We ran HSE06 on Li5NBr2 (010) [Immm] (6.0 Å thick film) and found that its computed smallest direct gap is 3.015 eV.